First-principles data

When Ir23Ge3O3 (P-1) is calculated with r2SCAN meta-GGA, the average volume per atom is 14.5 Å³/atom.
We ran r²SCAN+rVV10 on Ca2LaN2 (No. 166) and found that its average volume per atom is 22.0 Å³/atom.